formula	space group	method	remark	result
ZnFeTi(PO4)3	R3c, rhombohedral	r²SCAN+U	-	maximum atomic magnetic moment μ_max 4.00 Bohr magnetons; Js 0.00 T; energy change from FM to the most stable non-FM ordering -17 meV per magnetic atom
MnGe2Se4	P2_1/m, monoclinic	r²SCAN+rVV10	-	maximum atomic magnetic moment μ_max 4.33 Bohr magnetons; Js 0.00 T; energy change from FM to the most stable non-FM ordering -20 meV per magnetic atom
LiCu2F5	Cmcm	r2SCAN meta-GGA	-	maximum atomic magnetic moment μ_max 0.74 Bohr magnetons; Js 0.00 T; energy change from FM to the most stable non-FM ordering -32 meV per magnetic atom
Gd24Ga7SbO48	Cm, monoclinic	r2SCAN meta-GGA	the magnetic order is undecided	maximum atomic magnetic moment μ_max 6.86 Bohr magnetons; Js 0.00 T; energy change from FM to the most stable non-FM ordering -3 meV per magnetic atom
Zn2FeAlTi2(PO4)6	R3, rhombohedral	r²SCAN+U	the magnetic order is undecided	maximum atomic magnetic moment μ_max 4.02 Bohr magnetons; Js 0.14 T; energy change from FM to the most stable non-FM ordering 0.0 meV per magnetic atom
lanthanum aluminum germanide La2AlGe2	C2/c, monoclinic	r²SCAN+rVV10	-	maximum atomic magnetic moment μ_max 0.12 Bohr magnetons; Js 0.06 T; abs((N_↑ − N_↓)/(N_↑ + N_↓)) at EF 9 %; energy change from FM to the most stable non-FM ordering 7 meV per magnetic atom
MoO(PO4)	Cc, monoclinic	r²SCAN+U	-	maximum atomic magnetic moment μ_max 0.43 Bohr magnetons; Js 0.00 T; energy change from FM to the most stable non-FM ordering -6 meV per magnetic atom
WSi15C16	I-43m, cubic	r²SCANh	-	maximum atomic magnetic moment μ_max 0.79 Bohr magnetons; Js 0.00 T
Na2NiSiO4	Pc, monoclinic	r²SCAN+U	-	maximum atomic magnetic moment μ_max 1.66 Bohr magnetons; Js 0.00 T; energy change from FM to the most stable non-FM ordering -1 meV per magnetic atom
copper manganese selenide Cu4MnSe4	I-42m, tetragonal	r²SCAN+rVV10	-	maximum atomic magnetic moment μ_max 3.76 Bohr magnetons; Js 0.22 T; abs((N_↑ − N_↓)/(N_↑ + N_↓)) at EF 47 %; energy change from FM to the most stable non-FM ordering 21 meV per magnetic atom
lutetium nickel silicide LuNi2Si3	I4/mmm, tetragonal	r2SCAN meta-GGA	the magnetic order is undecided	maximum atomic magnetic moment μ_max 0.36 Bohr magnetons; Js 0.00 T; abs((N_↑ − N_↓)/(N_↑ + N_↓)) at EF 0.00 %; energy change from FM to the most stable non-FM ordering -1 meV per magnetic atom
copper indium oxide Cu3In3O8	C2/m, monoclinic	r2SCAN meta-GGA	-	maximum atomic magnetic moment μ_max 0.95 Bohr magnetons; Js 0.00 T; abs((N_↑ − N_↓)/(N_↑ + N_↓)) at EF 0.00 %; energy change from FM to the most stable non-FM ordering -4 meV per magnetic atom
Sr3PaO6	R-3	r2SCAN meta-GGA	-	maximum atomic magnetic moment μ_max 0.15 Bohr magnetons; Js 0.06 T; abs((N_↑ − N_↓)/(N_↑ + N_↓)) at EF 100 %
barium manganese oxide Ba2MnO4	I4/mmm, tetragonal	r2SCAN meta-GGA	-	maximum atomic magnetic moment μ_max 2.47 Bohr magnetons; Js 0.00 T; energy change from FM to the most stable non-FM ordering -46 meV per magnetic atom
scandium cobalt silicide Sc2Co3Si5	C2/c, monoclinic	r2SCAN meta-GGA	the magnetic order is undecided	maximum atomic magnetic moment μ_max 0.46 Bohr magnetons; Js 0.04 T; abs((N_↑ − N_↓)/(N_↑ + N_↓)) at EF 1 %; energy change from FM to the most stable non-FM ordering -3 meV per magnetic atom
sodium vanadium oxide NaV3O7	Pnma, orthorhombic	r2SCAN meta-GGA	-	maximum atomic magnetic moment μ_max 0.62 Bohr magnetons; Js 0.00 T; energy change from FM to the most stable non-FM ordering -7 meV per magnetic atom
Cu16Mg7MnSn8Te32	I-42m, tetragonal	r²SCAN+rVV10	the magnetic order is undecided	maximum atomic magnetic moment μ_max 4.33 Bohr magnetons; Js 0.03 T; energy change from FM to the most stable non-FM ordering -1 meV per magnetic atom
holmium cobalt oxide Ho3CoO6	Cmc2_1, orthorhombic	r²SCAN+rVV10	4f moments left out; the magnetic order is undecided	maximum atomic magnetic moment μ_max 2.72 Bohr magnetons; Js 0.36 T; energy change from FM to the most stable non-FM ordering 2 meV per magnetic atom
Gd4Si2O7Se3	I4_1/amd, tetragonal	r2SCAN meta-GGA	the magnetic order is undecided	maximum atomic magnetic moment μ_max 6.91 Bohr magnetons; Js 0.00 T; energy change from FM to the most stable non-FM ordering -3 meV per magnetic atom
titanium cobalt silicide TiCoSi	Pnma, orthorhombic	r2SCAN meta-GGA	-	maximum atomic magnetic moment μ_max 0.68 Bohr magnetons; Js 0.25 T; abs((N_↑ − N_↓)/(N_↑ + N_↓)) at EF 16 %; energy change from FM to the most stable non-FM ordering 17 meV per magnetic atom
hexagonal Co2Ge	P6_3/mmc, hexagonal	r2SCAN meta-GGA	-	maximum atomic magnetic moment μ_max 1.57 Bohr magnetons; Js 0.00 T; abs((N_↑ − N_↓)/(N_↑ + N_↓)) at EF 0.00 %; energy change from FM to the most stable non-FM ordering -40 meV per magnetic atom
scandium gold nitride Sc3AuN	Pm-3m, cubic	r2SCAN meta-GGA	the magnetic order is undecided	maximum atomic magnetic moment μ_max 0.08 Bohr magnetons; Js 0.10 T; abs((N_↑ − N_↓)/(N_↑ + N_↓)) at EF 68 %; energy change from FM to the most stable non-FM ordering 4 meV per magnetic atom
barium zirconium ruthenium oxide Ba3ZrRu2O9	P6_3/mmc, hexagonal	r2SCAN meta-GGA	the magnetic order is undecided	maximum atomic magnetic moment μ_max 0.52 Bohr magnetons; Js 0.11 T; abs((N_↑ − N_↓)/(N_↑ + N_↓)) at EF 93 %; energy change from FM to the most stable non-FM ordering -7 meV per magnetic atom
Hf3FeCo8	R3m	r2SCAN meta-GGA	-	maximum atomic magnetic moment μ_max 3.13 Bohr magnetons; Js 0.95 T; abs((N_↑ − N_↓)/(N_↑ + N_↓)) at EF 32 %; energy change from FM to the most stable non-FM ordering 30 meV per magnetic atom
intermetallic Mn2Pd5Au5	C2/m, monoclinic	r²SCAN+rVV10	-	maximum atomic magnetic moment μ_max 4.24 Bohr magnetons; Js 0.58 T; abs((N_↑ − N_↓)/(N_↑ + N_↓)) at EF 4 %; energy change from FM to the most stable non-FM ordering 7 meV per magnetic atom
Li2MnO2	P-3m1	r²SCAN+U	-	maximum atomic magnetic moment μ_max 4.28 Bohr magnetons; Js 0.00 T; energy change from FM to the most stable non-FM ordering -20 meV per magnetic atom
scandium tantalum tungsten oxide Sc7TaW12O48	P1, triclinic	HSEsol	the magnetic order is undecided	maximum atomic magnetic moment μ_max 0.48 Bohr magnetons; Js 0.02 T
GeVO(PO4)	Pna2_1, orthorhombic	HSE06 hybrid DFT	-	maximum atomic magnetic moment μ_max 1.51 Bohr magnetons; Js 0.00 T; energy change from FM to the most stable non-FM ordering -1 meV per magnetic atom
gadolinium telluride Gd4Te7	P-4m2, tetragonal	r2SCAN meta-GGA	the magnetic order is undecided	maximum atomic magnetic moment μ_max 7.06 Bohr magnetons; Js 0.96 T; abs((N_↑ − N_↓)/(N_↑ + N_↓)) at EF 8 %; energy change from FM to the most stable non-FM ordering 1 meV per magnetic atom
intermetallic La27Ir17Zn	P1, triclinic	r2SCAN meta-GGA	the magnetic order is undecided	maximum atomic magnetic moment μ_max 0.03 Bohr magnetons; Js 0.02 T; abs((N_↑ − N_↓)/(N_↑ + N_↓)) at EF 8 %
thallium mercury ruthenium telluride Tl16Hg7RuTe16	P1, triclinic	r²SCAN+rVV10	the magnetic order is undecided	maximum atomic magnetic moment μ_max 1.27 Bohr magnetons; Js 0.02 T; energy change from FM to the most stable non-FM ordering -1 meV per magnetic atom
Bi7MnSb24Se48	Cm, monoclinic	r²SCAN+rVV10	the magnetic order is undecided	maximum atomic magnetic moment μ_max 4.35 Bohr magnetons; Js 0.02 T; abs((N_↑ − N_↓)/(N_↑ + N_↓)) at EF 10 %; energy change from FM to the most stable non-FM ordering 0.0 meV per magnetic atom